Calculated properties

WC [P-6m2, hexagonal], vacancy-mediated Os diffusion, occupying the C lattice site, associated with a missing C atom
functional: optB86b-vdW on r²SCAN geometries
remark: not checked against measurements; the host rearranges differently round the pair and the lone vacancy
solute–vacancy binding enthalpy at 0 K (positive when the pair is bound): 1.55 eV

MoSi2 [I4/mmm], Ca migration by the vacancy mechanism, on Si's site, paired with a vacancy of Si
functional: PBEsol on r²SCAN geometries
remark: not checked against measurements; may not be converged with the cell's size
solute–vacancy binding enthalpy at 0 K (positive when the pair is bound): 0.99 eV